Compound; System; Functional; Remark; ¹⁷O QCC (C_Q) [MHz]; Electric-field-gradient (EFG) asymmetry η
amorphous InGaZnO4 cooled from the melt at 3 K/ps; "O atom (of a hydroxyl; neighbours Ga at 1.94 Å (which has 4 O), Zn at 2.08 Å (4 O), In at 2.46 Å (5 O); H at 0.979 Å; 0.98 Å from the defect) at interstitial H (charge -1; as a hydroxyl; nearest metals Ga at 2.4 Å, In at 2.4 Å, Zn at 2.4 Å, In at 2.7 Å and Ga at 3.4 Å)"; r²SCAN; "such values missed their lab check; a learned potential made the glass; metals trap two of the electrons, and in HSE06 such forms are almost never as stable as charge +1; includes a lasting rearrangement of the glass"; -5.22; 0.20